| Crystal | Space group | Method | Remark | Result |
|---|---|---|---|---|
| Ga4 Lu1 Y3 | Cm | r²SCAN | doubtful: two programs disagree under PBEsol | mean distance from Ga to its 2 nearest neighbours 2.595 Å |
| Al3GaN3As | Cm | r²SCAN | - | mean distance from Ga to its 2 nearest neighbours 1.983 Å; mean distance from Al to its 2 nearest neighbours 1.961 Å |
| ordered La3Al1.5Ga0.5Ge | C2 | r²SCAN | - | mean distance from Ga to its 2 nearest neighbours 2.624 Å; mean distance from Ge to its 2 nearest neighbours 2.623 Å |
| Ag1 Ga1 S1 Te1 | Cc | r²SCAN | - | mean distance from Ga to its 2 nearest neighbours 2.318 Å |